First-principles data

An In atom (with a share of the trapped electrons; neighbours O at 2.13, 2.23, 2.26 and 2.34 Å; nearest metal In at 2.85 Å; 2.78 Å from the defect) at interstitial H (charge -1; as a hydroxyl; nearest metals Zn at 2.6 Å, Ga at 2.6 Å, In at 2.8 Å, Ga at 2.9 Å and Zn at 3.3 Å) in amorphous phase of In-Ga-Zn-O with 3:2:1 cation stoichiometry was studied in LAK ΔSCF on r2SCAN geometries (remark: not checked against measurements; a learned potential made the glass; metals trap two of the electrons, and in HSE06 such forms are almost never as stable as charge +1; includes a lasting rearrangement of the glass; without the cell's charged background, about 0.2 eV higher per unit of positive charge), where its ΔE$_B$(In 3d) with respect to the pristine-film In average equals -0.40 eV. Within r2SCAN ΔSCF, an In atom (neighbours O at 2.10, 2.11, 2.11 and 2.22 Å; H at 1.97 Å; nearest metal In at 3.24 Å; 1.97 Å from the defect) at an O vacancy holding one H (charge -1; as H on metal; the missing O was bonded to 3 In; nearest metals In at 2.1 Å, In at 2.2 Å, In at 2.4 Å, Ga at 2.9 Å and In at 3.5 Å) in amorphous phase of In-Ga-Zn-O with 10:1:1 cation stoichiometry (remark: not checked against measurements; a learned potential made the glass; it may ionize in a larger cell; metals trap two of the electrons, and in HSE06 such forms are almost never as stable as charge +1; includes a lasting rearrangement of the glass; without the cell's charged background, about 0.2 eV higher per unit of positive charge) is found to have a ΔE$_B$(In 3d) with respect to the pristine-film In average of 0.08 eV. Within HSE06 ΔSCF on r2SCAN geometries, an In atom (with a share of the trapped electrons; neighbours O at 2.13, 2.13 and 2.26 Å; nearest metal Zn at 2.71 Å; 2.75 Å from the defect) at interstitial H (charge -1; as a hydroxyl; nearest metals In at 2.5 Å, In at 2.6 Å, In at 2.8 Å, Zn at 2.8 Å and Ga at 3.0 Å) in amorphous phase of In-Ga-Zn-O with 1:1:2 cation stoichiometry (remark: not checked against measurements; a learned potential made the glass; metals trap two of the electrons, and in HSE06 such forms are almost never as stable as charge +1; includes a lasting rearrangement of the glass; without the cell's charged background, about 0.2 eV higher per unit of positive charge) is found to have a ΔE$_B$(In 3d) with respect to the pristine-film In average of -0.51 eV. Y on In's site in bixbyite In2O3 in Ia-3 (charge 0, on the In site with 6 O at 2.13 to 2.23 Å, atom: In with 6 O at 2.13 to 2.23 Å, 5.1 Å from the defect) was studied in HSE06 ΔSCF on r2SCAN geometries (remark: such values missed their lab check, which had only other elements), where its In 3d XPS chemical shift vs. the equivalent site in the defect-free crystal equals -0.04 eV and its ΔE$_B$(In 3d) relative to the perfect-crystal In site average equals -0.02 eV. Within r2SCAN ΔSCF, an In atom (with a share of the trapped electrons; neighbours O at 2.13, 2.18, 2.18 and 2.45 Å; nearest metal In at 2.80 Å; 5.24 Å from the defect) at interstitial H (charge -1; as a hydroxyl; nearest metals In at 2.6 Å, In at 2.6 Å, Zn at 2.7 Å, In at 2.7 Å and Zn at 2.7 Å) in amorphous In-Zn-O with In:Zn = 1:1 (remark: not checked against measurements; a learned potential made the glass; the structure isn't a minimum in HSE06; it may ionize in a larger cell; metals trap two of the electrons, and in HSE06 such forms are almost never as stable as charge +1; includes a lasting rearrangement of the glass; without the cell's charged background, about 0.2 eV higher per unit of positive charge) is found to have a ΔE$_B$(In 3d) with respect to the pristine-film In average of -0.49 eV. Within LAK ΔSCF on r2SCAN geometries, an In atom (with a share of the trapped electrons; neighbours O at 2.09 and 2.35 Å; nearest metal Zn at 2.77 Å; 1.39 Å from the defect) at an O vacancy (charge 0; the missing O was bonded to 2 In and 2 Zn; nearest metals In at 1.4 Å, Zn at 1.8 Å, In at 2.4 Å, Zn at 2.8 Å and In at 3.8 Å) in non-crystalline InGaZnO$_4$ (remark: not checked against measurements; a learned potential made the glass) is found to have a ΔE$_B$(In 3d) with respect to the pristine-film In average of -0.20 eV. Within LAK ΔSCF on r2SCAN geometries, an In atom (with a share of the trapped electrons; neighbours O at 2.18, 2.18, 2.23 and 2.42 Å; nearest metal Ga at 2.64 Å; 1.52 Å from the defect) at an O vacancy (charge 0; the missing O was bonded to 1 In and 2 Ga; nearest metals In at 1.5 Å, Ga at 1.8 Å, Ga at 2.5 Å, Ga at 3.4 Å and Ga at 3.7 Å) in amorphous In-Ga-O with In:Ga = 1:5 (remark: not checked against measurements; a learned potential made the glass) is found to have a ΔE$_B$(In 3d) with respect to the pristine-film In average of -0.03 eV. Within PBEsol ΔSCF on HSE06 geometries, an In atom (bonded to 6 O at 2.09 to 2.37 Å; 4.6 Å into the amorphous InGaZnO4 from the interface) in a stack of amorphous Al2O3 on amorphous InGaZnO4 (remark: atoms' shifts narrowly missed their lab check; one small model of the interface) is found to have an In 3d binding energy shift relative to the average inside the amorphous InGaZnO$_4$ of 0.17 eV, an In 3d BE shift due to initial-state effects, relative to the average BE inside the a-InGaZnO$_4$ layer of 0.22 eV and a final-state contribution to the In 3d core-level shift relative to the mean line inside the amorphous InGaZnO$_4$ of -0.05 eV. An In atom (with a share of the trapped electrons; neighbours O at 2.06, 2.07, 2.26 and 2.32 Å; nearest metal In at 2.92 Å; 5.35 Å from the defect) at interstitial H (charge -1; as a hydroxyl; nearest metals In at 2.5 Å, In at 2.6 Å, In at 2.6 Å, Ga at 2.9 Å and In at 3.0 Å) in amorphous phase of In-Ga-Zn-O with 1:2:1 cation stoichiometry was studied in r2SCAN ΔSCF (remark: not checked against measurements; a learned potential made the glass; it may ionize in a larger cell; metals trap two of the electrons, and in HSE06 such forms are almost never as stable as charge +1; includes a lasting rearrangement of the glass; without the cell's charged background, about 0.2 eV higher per unit of positive charge), where its ΔE$_B$(In 3d) with respect to the pristine-film In average equals -0.24 eV. Within LAK ΔSCF on r2SCAN geometries, an In atom (neighbours O at 2.14, 2.14, 2.18, 2.34, 2.59 and 2.60 Å; H at 1.90 Å; nearest metal In at 3.09 Å; 1.9 Å from the defect) at an O vacancy holding one H (charge +1; as H on metal; the missing O was bonded to 4 In; nearest metals In at 2.1 Å, In at 2.2 Å, In at 2.3 Å, Ga at 3.3 Å and In at 3.6 Å) in amorphous In-Ga-O with In:Ga = 1:2 (remark: not checked against measurements; a learned potential made the glass; without the cell's charged background, about 0.2 eV higher per unit of positive charge) is found to have a ΔE$_B$(In 3d) with respect to the pristine-film In average of 0.67 eV. Within r2SCAN ΔSCF, a metal with a share of the trapped electrons at an O vacancy holding one H (charge -1; with two electrons trapped on metals) in amorphous phase of In-Ga-Zn-O with 2:1:2 cation stoichiometry (remark: not checked against measurements; a learned potential made the glass; without the cell's charged background, about 0.2 eV higher per unit of positive charge; some sites may ionize in a larger cell; some sites aren't minima in HSE06; some sites include a lasting rearrangement of the glass; most sites are probably less stable than at charge +1) is found to have an In 3d core-level shift (CLS) averaged over 10 In sites and referenced to the mean In binding energy in the defect-free film of -0.32 eV, a lowest In 3d chemical shift from the mean indium binding energy in the defect-free film (10 sites where the atom is indium) of -0.69 eV and an In 3d core-level shift (CLS) from the mean In 3d BE of the defect-free film, maximum across the 10 sites that are In of -0.03 eV. Within HSE06 ΔSCF on r2SCAN geometries, an In atom (with a share of the trapped electrons; neighbours O at 2.18, 2.19, 2.25, 2.26 and 2.63 Å; nearest metal In at 2.81 Å; 2.8 Å from the defect) at interstitial H (charge -1; as a hydroxyl; nearest metals In at 2.5 Å, Zn at 2.7 Å, In at 2.7 Å, In at 2.8 Å and In at 3.1 Å) in amorphous phase of In-Ga-Zn-O with 3:1:1 cation stoichiometry (remark: not checked against measurements; a learned potential made the glass; it may ionize in a larger cell; metals trap two of the electrons, and in HSE06 such forms are almost never as stable as charge +1; includes a lasting rearrangement of the glass; without the cell's charged background, about 0.2 eV higher per unit of positive charge) is found to have a ΔE$_B$(In 3d) with respect to the pristine-film In average of -0.45 eV. An In atom (neighbours O at 2.15, 2.15, 2.17, 2.21, 2.22 and 2.44 Å; nearest metal In at 3.24 Å; 2.68 Å from the defect) at interstitial H (charge +1; as a hydroxyl; nearest metals Zn at 2.3 Å, In at 2.6 Å, In at 2.7 Å, In at 2.7 Å and Zn at 3.0 Å) in amorphous phase of In-Ga-Zn-O with 5:1:3 cation stoichiometry was studied in HSE06 ΔSCF on r2SCAN geometries (remark: not checked against measurements; a learned potential made the glass; without the cell's charged background, about 0.2 eV higher per unit of positive charge), where its ΔE$_B$(In 3d) with respect to the pristine-film In average equals 0.27 eV. Within LAK ΔSCF on r2SCAN geometries, an In atom (with a share of the trapped electrons; neighbours O at 2.09, 2.20, 2.20 and 2.26 Å; nearest metal Zn at 2.61 Å; 4.48 Å from the defect) at interstitial H (charge -1; as a hydroxyl; nearest metals Zn at 2.4 Å, Zn at 2.4 Å, Zn at 2.6 Å, Ga at 2.7 Å and Ga at 2.8 Å) in amorphous In-Ga-Zn oxide (In:Ga:Zn = 1:3:6) (remark: not checked against measurements; a learned potential made the glass; metals trap two of the electrons, and in HSE06 such forms are almost never as stable as charge +1; includes a lasting rearrangement of the glass; without the cell's charged background, about 0.2 eV higher per unit of positive charge) is found to have a ΔE$_B$(In 3d) with respect to the pristine-film In average of -0.23 eV. Within LAK ΔSCF on r2SCAN geometries, an In atom (with a share of the trapped electrons; neighbours O at 2.09, 2.10, 2.19 and 2.21 Å; nearest metal Ga at 2.97 Å; 1.91 Å from the defect) at an O vacancy (charge 0; the missing O was bonded to 2 In and 1 Ga; nearest metals Ga at 1.7 Å, In at 1.9 Å, In at 2.0 Å, Ga at 3.7 Å and In at 3.7 Å) in amorphous In-Ga oxide (In:Ga = 1:1) (remark: not checked against measurements; a learned potential made the glass; the structure isn't a minimum in HSE06) is found to have a ΔE$_B$(In 3d) with respect to the pristine-film In average of -0.03 eV. An In atom (neighbours O at 2.14, 2.20, 2.21, 2.33, 2.41 and 2.48 Å; H at 1.84 Å; nearest metal In at 3.33 Å; 1.84 Å from the defect) at interstitial H (charge -1; as H on metal; nearest metals In at 1.8 Å, In at 2.0 Å, Ga at 2.8 Å, In at 3.0 Å and Ga at 3.7 Å) in amorphous In-Ga oxide (In:Ga = 3:1) was studied in LAK ΔSCF on r2SCAN geometries (remark: not checked against measurements; a learned potential made the glass; usually not the lowest form at this charge; without the cell's charged background, about 0.2 eV higher per unit of positive charge), where its ΔE$_B$(In 3d) with respect to the pristine-film In average equals -0.27 eV. An In atom (bonded to 5 O at 2.08 to 2.25 Å; 2.5 Å from the defect's centre; 0.7 Å into the bixbyite In2O3 from the interface) at an O vacancy with added 2 F (charge 0; 0.8 Å into the amorphous Al2O3 from the interface) in a stack of a-Al$_2$O$_3$ on bixbyite-type In$_2$O$_3$(001) was studied in r2SCAN ΔSCF on HSE06 geometries (remark: atoms' shifts narrowly missed their lab check; one small model of the interface; includes a wider rearrangement of the stack), where its In 3d binding energy shift with respect to the same atom without the defect equals 0.36 eV. An In atom (with a share of the trapped electrons; neighbours O at 2.11, 2.11, 2.35 and 2.43 Å; nearest metal Ga at 2.74 Å; 2.82 Å from the defect) at interstitial H (charge -1; as a hydroxyl; nearest metals In at 2.5 Å, In at 2.7 Å, Zn at 2.7 Å, In at 2.8 Å and Ga at 3.0 Å) in amorphous phase of In-Ga-Zn-O with 2:1:1 cation stoichiometry was studied in HSE06 ΔSCF on r2SCAN geometries (remark: not checked against measurements; a learned potential made the glass; metals trap two of the electrons, and in HSE06 such forms are almost never as stable as charge +1; includes a lasting rearrangement of the glass; without the cell's charged background, about 0.2 eV higher per unit of positive charge), where its ΔE$_B$(In 3d) with respect to the pristine-film In average equals 0.00 eV. Within r2SCAN ΔSCF, an In atom (neighbours O at 2.05, 2.09, 2.09 and 2.11 Å; nearest metal Zn at 3.14 Å; 2.36 Å from the defect) at an O vacancy (charge +2; the missing O was bonded to 2 In and 2 Zn; nearest metals Zn at 2.1 Å, In at 2.4 Å, In at 2.5 Å, Zn at 2.5 Å and In at 3.2 Å) in amorphous In-Ga-Zn oxide (In:Ga:Zn = 3:1:2) (remark: not checked against measurements; a learned potential made the glass; without the cell's charged background, about 0.2 eV higher per unit of positive charge) is found to have a ΔE$_B$(In 3d) with respect to the pristine-film In average of 0.56 eV. An In atom (with a share of the trapped electrons; neighbours O at 2.14, 2.19, 2.25 and 2.64 Å; nearest metal Zn at 2.62 Å; 3.21 Å from the defect) at interstitial H (charge -1; as a hydroxyl; nearest metals In at 2.6 Å, In at 2.8 Å, In at 2.9 Å, Ga at 3.0 Å and In at 3.1 Å) in amorphous phase of In-Ga-Zn-O with 2:2:1 cation stoichiometry was studied in r2SCAN ΔSCF (remark: not checked against measurements; a learned potential made the glass; the structure isn't a minimum in HSE06; metals trap two of the electrons, and in HSE06 such forms are almost never as stable as charge +1; includes a lasting rearrangement of the glass; without the cell's charged background, about 0.2 eV higher per unit of positive charge), where its ΔE$_B$(In 3d) with respect to the pristine-film In average equals -0.26 eV. An In atom (bonded to 4 As at 2.65 to 2.68 Å; 2.6 Å into the In0.5Ga0.5As from the interface) in a stack of Al2O3 on In0.5Ga0.5As(110) was studied in r2SCAN ΔSCF on HSE06 geometries (remark: atoms' shifts narrowly missed their lab check; one small model of the interface; the alloy is an ordered stand-in), where its ΔBE(In 3d) vs. the In$_{0.5}$Ga$_{0.5}$As interior mean equals 0.02 eV. Within HSE06 ΔSCF, an In atom (bonded to 5 O at 2.06 to 2.27 Å; 3.3 Å from the defect's centre; 6.6 Å into the amorphous In3GaZn2O8 from the interface) at an O vacancy with added 2 H (charge +2; 6.0 Å into the amorphous In3GaZn2O8 from the interface) in a stack of amorphous In$_3$GaZn$_2$O$_8$ with an amorphous Al$_2$O$_3$ overlayer (remark: atoms' shifts narrowly missed their lab check; one small model of the interface; includes a wider rearrangement of the stack; the passivant doesn't stay bonded at the defect) is found to have an In 3d binding energy shift with respect to the same atom without the defect of 1.27 eV. An In atom (bonded to 5 O at 2.09 to 2.21 Å; 2.5 Å from the defect's centre; 3.7 Å into the amorphous InGaZnO4 from the interface) at interstitial H (charge +1; 5.8 Å into the amorphous InGaZnO4 from the interface) in a stack of amorphous InGaZnO$_4$ with an amorphous HfO$_2$ overlayer was studied in PBEsol ΔSCF on HSE06 geometries (remark: atoms' shifts narrowly missed their lab check; one small model of the interface; includes a wider rearrangement of the stack), where its core-level shift (CLS) of In 3d from its mean binding energy inside the pristine (defect-free) amorphous InGaZnO$_4$ equals 0.36 eV, its In 3d core-level shift in the initial-state approximation, relative to the average for atoms inside the amorphous InGaZnO$_4$ in the absence of the defect equals 0.34 eV and its final-state term in ΔE$_B$(In 3d), taking the interior mean of the defect-free amorphous InGaZnO$_4$ as zero equals 0.02 eV. Within LAK ΔSCF on r2SCAN geometries, an In atom (neighbours O at 2.10, 2.14, 2.17, 2.19, 2.22 and 2.46 Å; nearest metal In at 3.15 Å; 2.83 Å from the defect) at interstitial H (charge +1; as a hydroxyl; nearest metals Ga at 2.5 Å, Ga at 2.6 Å, In at 2.7 Å, In at 2.8 Å and In at 2.9 Å) in amorphous In-Ga oxide (In:Ga = 2:1) (remark: not checked against measurements; a learned potential made the glass; without the cell's charged background, about 0.2 eV higher per unit of positive charge) is found to have a ΔE$_B$(In 3d) with respect to the pristine-film In average of 0.35 eV.